First-principles data

According to GGA-PBE, TiVO4 [I-4m2] (+3.6% uniaxial strain along [001], other dimensions held) has a net magnetic moment μ of 0.17 μB per atom.

At the HSE level, Mn3MgF8 [Immm] shows a net magnetic moment μ of 0.42 μB per atom.

According to HSEsol, rock-salt MnTe [Fm-3m] (remark: not the ground state) has a net magnetic moment μ of 2.50 μB per atom.

According to GGA-PBEsol, MnP-type iron monophosphide ((001) biaxial strain, ε∥ = +4.5%, ε⊥ = 0) has a net magnetic moment μ of 0.00 μB per atom.

At the r²SCAN level, Pt2Pd2Fe3Mn [P4mm] shows a net magnetic moment μ of 1.93 μB per atom.

According to GGA-PBE, Zn2Ni5Fe3 [P4/mmm] (+0.75% biaxial strain parallel to (001)) has a net magnetic moment μ of 1.02 μB per atom.

At the HSEsol level, CrLaKO4 [Cmmm] (Amm2 configuration, 67% heteroatomic pairs) shows a net magnetic moment μ of 0.29 μB per atom.

According to GGA-PBEsol, NiPtFe2 [Pmmm] (uniaxially strained by +2.4% along [010], zero transverse strain) has a net magnetic moment μ of 1.59 μB per atom.